Calculated properties

crystal	space group	case	theory	remark	step-induced dipole moment μ per edge repeat (μ > 0 lowers the work function) [D]
titanium(III) nitride	Fm-3m	open step (edge ∥ [11-2]) on the (111) surface (Ti termination), unreconstructed single-layer step, (153) vicinal, 4.5 Å terraces, second-lowest-energy PBEsol edge termination at midway chemical potentials, least-coordinated atom Ti with 2 neighbours, stoichiometric	LDA on rescaled PBEsol geometries	such dipoles came out smaller than the few measured ones	0.884